Formula, Case, Method, Enthalpy H with P63mc (form 1) taken as zero [meV per atom]
moissanite-6H (SiC), "at 12 GPa, started as P63mc (form 2)", revTPSS, 0.090